Calculated properties

Compound	Space group	Case	Method	Density of states within about 0.4 eV of the Fermi level [states/eV per atom]
Al₃CoY₃Si₂	P31m, trigonal	-	r2SCAN	0.317
CuMgCa	P2₁/c, monoclinic	Li substituting for Mg, substituted fraction x = 1/8	optB88-vdW	0.560
GaNiZr₄	I422, tetragonal	-	LDA	1.169
Mo3ReS4Se4	Imm2	neutral Mo vacancy (next to 3 S and 3 Se), 24-atom cell	HSE06	0.272